DFT results

When K₂CuAgHf₂O₆ (Amm2, no. 38) is calculated with DFT-PBEsol, the onset of the high-absorption region (α ≥ 10/μm) is 3.135 eV, the 589 nm reflectivity is 15.08 %, the 589 nm refractive index is 2.269, the k (589 nm) is 0.000, the 193 nm refractive index is 1.947 and the k (193 nm) is 0.694.

When Lu2ScCuO6 (P-1) is calculated with DFT-PBEsol, the onset of the high-absorption region (α ≥ 10/μm) is 1.335 eV, the 589 nm reflectivity is 25.16 %, the 589 nm refractive index is 2.114, the k (589 nm) is 1.266, the 193 nm refractive index is 2.299 and the k (193 nm) is 0.820.

We ran CAM-B3LYP on ordered Na₂Al₀.₅Ga₀.₅F₅ (C2/m, no. 12) and found that its onset of the high-absorption region (α ≥ 10/μm) is 12.26 eV, its 589 nm reflectivity is 1.382 %, its 589 nm refractive index is 1.266, its k (589 nm) is 0.000, its 193 nm refractive index is 1.292 and its k (193 nm) is 0.000.

We ran DFT-r2SCAN on InAl5As4P2 (P3m1) (at 6 GPa) and found that its onset of the high-absorption region (α ≥ 10/μm) is 3.337 eV, its 589 nm reflectivity is 26.94 %, its 589 nm refractive index is 3.159, its k (589 nm) is 0.000, its 193 nm refractive index is 1.682 and its k (193 nm) is 2.909.

When ordered Sn₀.₅Ge₀.₅O (Pc, no. 7) (ε_biax = +1% in the (010) plane, all other strains zero) is calculated with DD-RSH-CAM, the onset of the high-absorption region (α ≥ 10/μm) is 3.969 eV, the 589 nm reflectivity is 17.18 %, the 589 nm refractive index is 2.416, the k (589 nm) is 0.000, the 193 nm refractive index is 1.754 and the k (193 nm) is 1.206.

When FrNa₂LiCu₂P₂ (C2/m, no. 12) (P = 4 GPa) is calculated with DFT-HSE06, the onset of the high-absorption region (α ≥ 10/μm) is 1.810 eV, the 589 nm reflectivity is 34.52 %, the 589 nm refractive index is 3.572, the k (589 nm) is 0.957, the 193 nm refractive index is 1.419 and the k (193 nm) is 1.744.

We ran DD-r2SCANH on LiBSe₂ (I4̄2d, no. 122) (-0.5% [001] uniaxial strain) and found that its onset of the high-absorption region (α ≥ 10/μm) is 5.029 eV, its 589 nm reflectivity is 17.48 %, its 589 nm refractive index is 2.437, its k (589 nm) is 0.000, its 193 nm refractive index is 3.121 and its k (193 nm) is 1.585.

We ran r2SCAN0 on ordered Sn₀.₂₅Ge₀.₇₅Se₀.₇₅Te₀.₂₅ (Amm2, no. 38) (ε_biax = +2% in the (100) plane, all other strains zero) and found that its onset of the high-absorption region (α ≥ 10/μm) is 1.601 eV, its 589 nm reflectivity is 59.52 %, its 589 nm refractive index is 6.796, its k (589 nm) is 2.524, its 193 nm refractive index is 1.067 and its k (193 nm) is 2.128.

When barium bismuth oxide (Ba₂Bi₂O₅) (P2₁/c, no. 14) is calculated with PBEsol0, the onset of the high-absorption region (α ≥ 10/μm) is 4.562 eV, the 589 nm reflectivity is 13.47 %, the 589 nm refractive index is 2.160, the k (589 nm) is 0.000, the 193 nm refractive index is 2.507 and the k (193 nm) is 1.256.

We ran SOGGA11 on calcium magnesium germanide (CaMgGe) (P6̄2m, no. 189) (+0.8% [0001] uniaxial strain) and found that its onset of the high-absorption region (α ≥ 10/μm) is 1.501 eV, its 589 nm reflectivity is 57.51 %, its 589 nm refractive index is 4.546, its k (589 nm) is 3.470, its 193 nm refractive index is 0.829 and its k (193 nm) is 1.713.

We ran rev-vdW-DF2 on barium lanthanum niobium oxide (BaLa₂Nb₂O₉) (I4/mmm, no. 139) and found that its onset of the high-absorption region (α ≥ 10/μm) is 3.096 eV, its 589 nm reflectivity is 19.43 %, its 589 nm refractive index is 2.576, its k (589 nm) is 0.005, its 193 nm refractive index is 2.168 and its k (193 nm) is 0.917.

When Sc₂In₂As₃F₃ (C2, no. 5) (in the unit cell of Sc₂In₂P₃F₃) is calculated with DFT-HSE06, the onset of the high-absorption region (α ≥ 10/μm) is 1.806 eV, the 589 nm reflectivity is 35.18 %, the 589 nm refractive index is 3.751, the k (589 nm) is 0.759, the 193 nm refractive index is 1.435 and the k (193 nm) is 1.609.

In the lab, unstrained BaTiO3 (P4mm) shows a refractive index of 2.49 (at 514 nm). When tetragonal BaTiO3 (P4mm) (+5.4% shear strain between [100] and [001]) is calculated with SCAN, the onset of the high-absorption region (α ≥ 10/μm) is 3.372 eV, the 589 nm reflectivity is 18.19 %, the 589 nm refractive index is 2.487, the k (589 nm) is 0.000, the 193 nm refractive index is 1.914 and the k (193 nm) is 0.806.

We ran DFT-r2SCAN on SrBiO3 (P21/c) and found that its onset of the high-absorption region (α ≥ 10/μm) is 1.414 eV, its 589 nm refractive index is 1.643, its k (589 nm) is 0.582, its 193 nm refractive index is 2.186 and its k (193 nm) is 1.302.

In the lab, unstrained Mg2Ge (Fm-3m) shows a refractive index of 3.9 (at 550 nm, approximate value). When cubic Mg₂Ge (+2% [001] uniaxial strain) is calculated with DFT-r2SCAN, the onset of the high-absorption region (α ≥ 10/μm) is 2.149 eV, the 589 nm reflectivity is 46.20 %, the 589 nm refractive index is 5.222, the k (589 nm) is 0.333, the 193 nm refractive index is 0.573 and the k (193 nm) is 2.212.

We ran DFT-PBEsol on cesium magnesium bismuth chloride (CsMgBiCl₆) (P312, no. 149) (P = 3 GPa) and found that its onset of the high-absorption region (α ≥ 10/μm) is 3.994 eV, its 589 nm reflectivity is 12.44 %, its 589 nm refractive index is 2.090, its k (589 nm) is 0.000, its 193 nm refractive index is 1.478 and its k (193 nm) is 0.677.